{"formula": "rhombohedral B₆P (011̄2) with a cubic Si (110) overlayer", "xc": "r2SCAN+rVV10 with HSE06 band edges", "valence band offset of the film with respect to the substrate [eV]": 1.52, "conduction band offset of the film with respect to the substrate [eV]": -0.564}
{"formula": "P31c Si3N4(10-10) on R-3m Sb2Te3(0001)", "xc": "r2SCAN+rVV10 with HSE06 band edges", "valence band offset of the film with respect to the substrate [eV]": -1.91, "conduction band offset of the film with respect to the substrate [eV]": 4.02}